Formula	Case	Theory	Remark	Energy of the transition state relative to the gas-phase reactant [eV]
the reaction N2H4* → 2 NH2* on Ru(0001) precovered with 1.3 hfac per nm²	1.59 nm² cell, hfac: hexafluoroacetylacetonate	RPBE//rev-vdW-DF2	any barrier to entering the layer is left out	-0.78
the reaction CH3OH* → CH3O* + H* on Rh(211) precovered with 1.7 hfac per nm²	1.78 nm² cell, hfac: hexafluoroacetylacetonate	rev-vdW-DF2	this method missed its lab check on clean surfaces' barriers; the layer has a lower arrangement that the search missed; the search may have missed a lower arrangement of the layer; any barrier to entering the layer is left out	-0.19
the reaction (CH3)3CNH2* → CH3C(CH2)(CH3)NH2* + H* on Mo(110) precovered with 10.7 CO per nm²	1.12 nm² cell	RPBE//rev-vdW-DF2	any barrier to entering the layer is left out	3.21
reaction Ir(EtCp)(chd)* → Ir(chd)* + (EtCp)* on Ir(111) precovered with 5.6 NH per nm²	1.61 nm² cell, chd: 1,3-cyclohexadiene	rev-vdW-DF2	this method missed its lab check on clean surfaces' barriers; counts from the reactant's rearranged layer; the top may be too high, as its layer is in a higher form than the reactant's; the search may have missed a lower arrangement of the layer; the path may rise further; only an estimate, as no saddle converged	0.72